Calculated properties

| Compound | Case | Theory | Remark | Result |
|---|---|---|---|---|
| the gas-phase reaction ZrCl2(OiPr)2 → ZrCl(OiPr)2 + Cl | - | r²SCAN-D4//PBE0-D3(BJ) | not checked against measurements | bond dissociation enthalpy at 298 K 498.2 kJ/mol |
| the reaction CHNH2* → NH2* + CH* on Mo/Si-terminated tetragonal MoSi2(110) | - | r²SCAN+rVV10//rev-vdW-DF2 | the same calculation in rev-vdW-DF2 missed its lab check | activation barrier from the adsorbed reactant 0.55 eV |
| gaseous TaCl5 | name: tantalum pentachloride | ωB97X-D3(BJ) | - | Hirshfeld charge on the Ta atom 0.61 e; least positive Hirshfeld charge on one Cl atom -0.16 e; most positive Hirshfeld charge on one Cl atom -0.10 e |
| InGaZnO4 (amorphous, quench rate = 3 K/ps) | O atom (bonded to 2 In, 1 Ga and 1 Zn; 2.70 Å from the defect) at an O vacancy holding one H (charge -1; as H on metal; the missing O was bonded to 2 Ga and 2 Zn; nearest metals Zn at 1.3 Å, Zn at 1.6 Å, Ga at 2.3 Å, In at 2.8 Å and Ga at 3.2 Å) | HSE06 on r²SCAN geometries | such values missed their lab check; a learned potential made the glass; it may ionize in a larger cell; metals trap two of the electrons, and in HSE06 such forms are almost never as stable as charge +1 | quadrupole coupling C_Q of ¹⁷O 4.02 MHz |
| clean Si(100)-p(2×2) with buckled dimers | C atom (bonded to H and 2 C, and to Si of the surface) of intact adsorbed Pt(MeCp)Me3, adsorbed at a surface density of 0.85 × 10¹⁴ per cm² | PBEsol ΔSCF on r²SCAN+rVV10 geometries | not checked against measurements; partly dissociated, with a bond stretched by over 18%; at best metastable, as a reacted form is lower | core-level C 1s binding-energy shift (relative to C bonded to H, 2 C and Pt in gaseous Pt(MeCp)Me3, 1.41, 1.43 and 2.33 Å from its heavy neighbours) -0.75 eV |
| gaseous GaH2 | name: gallium dihydride | ωB97M-V//ωB97X-D3(BJ) | - | Ga 4p share of the orbital emptied by vertical ionization 52 %; Ga 4s share of the orbital emptied by vertical ionization 20 %; H 1s share of the orbital emptied by vertical ionization 20 %; share of the orbital emptied by vertical ionization that lies outside the free atoms' occupied shells 8 %; root-mean-square radius of the orbital emptied by vertical ionization 1.7 Å |
| free-standing (100) film of 2 cation layers cut from body-centred tetragonal (P42/mnm) AlN | Miller indices referred to a 5.3 × 5.3 × 3.1 Å cell, clean surface | r²SCAN on r²SCAN+rVV10 geometries | not checked against measurements | energy of the crystal that it was cut from relative to the bulk wurtzite (P63mc) phase 63.7 meV per cation |
| the aqueous cleavage of the Sc-O bond of Sc(OH)2(H2O)-OSc(OH)2(H2O) (a cluster model of Sc2O3) by HF2⁻ | 3 further explicit waters, etchant at 1 mol/L, a path on which the metal first binds the new group | ωB97M-V/C-PCM//B3LYP-D4 | this method missed its lab check; the metal has fewer neighbors than in many solids, so may react far more easily than its film; the metal may hold too few waters; ωB97M-V's barriers on metals are below measured ones; forms with a further bridge, which can be much lower, were left out | Gibbs energy barrier at 25 °C (largest rise from the reactants or any minimum reached first) 66.2 kJ/mol; log10 of the Eyring rate per bond in s⁻¹ (25 °C, 1 mol/L of etchant) 1.2 |